At the PBEsol (partly with r2SCAN force constants) + T-matrix and Boltzmann transport level, a Cd-on-Si substitution in β-silicon carbide (net charge -2 per defect, number density 1 x 10^20/cm^3, scattering by free charge carriers excluded) (remark: the same calculation in r2SCAN missed its lab check on dopants that give free carriers; the defect's scattering is probably a little low; may not be converged in the phonon mesh; from a small supercell, whose images affect the defect strongly) shows a lattice thermal conductivity (LTC) at T = 200 K of 248 W/(m K), a lattice thermal conductivity (LTC) at T = 400 K of 152 W/(m K) and a lattice thermal conductivity (LTC) at T = 600 K of 110 W/(m K).